Computed values

| Formula | Symmetry | Case | Theory | Substitution energy [eV] |
|---|---|---|---|---|
| Mg2Ag2In | P4/mbm | Sn substituting for In, 1 in 6 | r2SCAN+D3(BJ)-ATM | 0.2 |